DFT results

Q: What does WC give for AlCaIrZr (F-43m, no. 216)?
A: The Poisson's ratio (Hill average) is 0.323, the longitudinal speed of sound in a polycrystal is 4.882 km/s, the transverse speed of sound in a polycrystal is 2.494 km/s and the elastic Debye temperature is 318.4 K.

Q: What does r2SCAN give for Cl6MgSn (R-3, no. 148) (remark: doubtful: two programs disagree under PBEsol)?
A: The Poisson's ratio (Hill average) is 0.213.

Task: estimate the r2SCAN result for InRu4Ti (F-43m, no. 216).
Answer: Poisson's ratio (Hill average) 0.389, longitudinal speed of sound in a polycrystal 5.450 km/s, transverse speed of sound in a polycrystal 2.328 km/s and elastic Debye temperature 313.6 K

Task: estimate the r2SCAN result for AgBC4N4 (P-43m).
Answer: Poisson's ratio (Hill average) 0.465, longitudinal speed of sound in a polycrystal 4.518 km/s, transverse speed of sound in a polycrystal 1.151 km/s and elastic Debye temperature 146.9 K

Task: estimate the r2SCAN result for CrPt2W (Cmmm, no. 65) (remark: not the ground state).
Answer: Poisson's ratio (Hill average) 0.275, longitudinal speed of sound in a polycrystal 4.788 km/s, transverse speed of sound in a polycrystal 2.667 km/s and elastic Debye temperature 358.6 K

Q: What does HSE06+D3 give for Xe (xenon) (Fm-3m, no. 225)?
A: The Poisson's ratio (Hill average) is 0.279.

Q: What does PBEsol give for HfLiNi4 (F-43m, no. 216)?
A: The Poisson's ratio (Hill average) is 0.292, the longitudinal speed of sound in a polycrystal is 5.442 km/s, the transverse speed of sound in a polycrystal is 2.949 km/s and the elastic Debye temperature is 424.1 K.

Q: What does HSE06 give for Mo7Ru (Im-3m) (on the lattice of V7Ru)?
A: The Poisson's ratio (Hill average) is 0.332, the longitudinal speed of sound in a polycrystal is 8.062 km/s, the transverse speed of sound in a polycrystal is 4.040 km/s and the elastic Debye temperature is 574.5 K.

Q: What does HSE06 give for KNiCl3 (potassium trichloronickelate(II)) (Pm-3m, no. 221) (constrained to the KHgCl3 lattice)?
A: The Poisson's ratio (Hill average) is 0.180, the longitudinal speed of sound in a polycrystal is 3.057 km/s, the transverse speed of sound in a polycrystal is 1.909 km/s and the elastic Debye temperature is 202.7 K.

Q: What does HSE06 give for Ba4Ni (Pm-3m, no. 221)?
A: The Poisson's ratio (Hill average) is 0.237, the longitudinal speed of sound in a polycrystal is 2.492 km/s, the transverse speed of sound in a polycrystal is 1.463 km/s and the elastic Debye temperature is 129.4 K.

Task: estimate the HSE06 result for TiPdPb (F-43m).
Answer: Poisson's ratio (Hill average) 0.346, longitudinal speed of sound in a polycrystal 4.274 km/s, transverse speed of sound in a polycrystal 2.075 km/s and elastic Debye temperature 254.6 K

Task: estimate the PBEsol result for Ag3BiSe4 (P-43m, no. 215).
Answer: Poisson's ratio (Hill average) 0.426, longitudinal speed of sound in a polycrystal 3.201 km/s, transverse speed of sound in a polycrystal 1.151 km/s and elastic Debye temperature 129.2 K

Task: estimate the HSE06 result for Cs3HO4S (P-43m, no. 215) (constrained to the Cs3SO4F lattice).
Answer: Poisson's ratio (Hill average) 0.265, longitudinal speed of sound in a polycrystal 3.040 km/s, transverse speed of sound in a polycrystal 1.718 km/s and elastic Debye temperature 198.4 K

Task: estimate the PBEsol result for cubic Laves phase LaAl2 (Fd-3m).
Answer: Poisson's ratio (Hill average) 0.225, longitudinal speed of sound in a polycrystal 5.271 km/s, transverse speed of sound in a polycrystal 3.142 km/s and elastic Debye temperature 370.6 K
In the lab, LaAl2 (Fd-3m) shows a Debye temperature of 331 K (calorimetric).

Task: estimate the PBEsol result for Ba2GeZn2 (C2/c, no. 15).
Answer: Poisson's ratio (Hill average) 0.343, longitudinal speed of sound in a polycrystal 2.849 km/s, transverse speed of sound in a polycrystal 1.394 km/s and elastic Debye temperature 154.8 K

Task: estimate the PBEsol result for AlHf7N2 (Fm-3m, no. 225) (constrained to the Ti7AlN2 lattice).
Answer: Poisson's ratio (Hill average) 0.329, longitudinal speed of sound in a polycrystal 5.844 km/s, transverse speed of sound in a polycrystal 2.953 km/s and elastic Debye temperature 410.3 K

Q: What does PBEsol give for BaPdPt2O6 (Cmmm) (on the lattice of SrPdPt2O6) (remark: doubtful: two programs disagree under PBEsol)?
A: The Poisson's ratio (Hill average) is 0.417 and the longitudinal speed of sound in a polycrystal is 5.362 km/s.

Task: estimate the PBEsol result for HfOY3 (Pm-3m, no. 221).
Answer: Poisson's ratio (Hill average) 0.297

Q: What does r2SCAN give for Ca2IrNbO6 (Fm-3m, no. 225)?
A: The Poisson's ratio (Hill average) is 0.390.

Task: estimate the PBEsol result for BLaRh3 (Pm-3m, no. 221).
Answer: Poisson's ratio (Hill average) 0.329, longitudinal speed of sound in a polycrystal 5.287 km/s, transverse speed of sound in a polycrystal 2.668 km/s and elastic Debye temperature 360.6 K

Task: estimate the r2SCAN+rVV10 result for Fe2Ni3Pd3 (Pmmm, no. 47).
Answer: Poisson's ratio (Hill average) 0.313, longitudinal speed of sound in a polycrystal 5.625 km/s, transverse speed of sound in a polycrystal 2.936 km/s and elastic Debye temperature 421.0 K

Q: What does HSE06 give for Po3Sc4Te (Pm-3m, no. 221)?
A: The Poisson's ratio (Hill average) is 0.359, the longitudinal speed of sound in a polycrystal is 3.513 km/s, the transverse speed of sound in a polycrystal is 1.649 km/s and the elastic Debye temperature is 184.4 K.

Q: What does HSE06 give for Ir2Ta (Fd-3m, no. 227)?
A: The Poisson's ratio (Hill average) is 0.326, the longitudinal speed of sound in a polycrystal is 5.026 km/s, the transverse speed of sound in a polycrystal is 2.553 km/s and the elastic Debye temperature is 340.3 K.

Q: What does HSE06 give for N2TlV (Fd-3m, no. 227)?
A: The Poisson's ratio (Hill average) is 0.384, the longitudinal speed of sound in a polycrystal is 4.920 km/s, the transverse speed of sound in a polycrystal is 2.138 km/s and the elastic Debye temperature is 278.9 K.